Crystal & System & Method & Remark & Result \\
\hline
gaseous Nb(NtBu)F & name: (tert-butylimido)fluoroniobium & ωB97M-V//ωB97X-D3(BJ) & not checked against measurements; a ground state's spin is unsure & adiabatic electron affinity (AEA) 1.20 eV; vertical detachment energy (VDE) of the anion 1.50 eV \\
gaseous HfCp(NMe2)2 & name: (cyclopentadienyl)bis(dimethylamido)hafnium & ωB97M-V//ωB97X-D3(BJ) & not checked against measurements; more diffuse functions might bind the anion more; the ion is at best metastable & adiabatic electron affinity (AEA) -0.02 eV; vertical detachment energy (VDE) of the anion 0.03 eV \\
gaseous SiEtCl3 & name: trichloro(ethyl)silane & B2GP-PLYP-D3(BJ)//ωB97X-D3(BJ) & - & adiabatic electron affinity (AEA) 0.24 eV \\
gaseous AlH2(NiPr2) & name: (diisopropylamido)dihydridoaluminium & B2GP-PLYP-D3(BJ)//ωB97X-D3(BJ) & not checked against measurements; the ion is at best metastable & adiabatic electron affinity (AEA) -0.12 eV; vertical detachment energy (VDE) of the anion 0.58 eV \\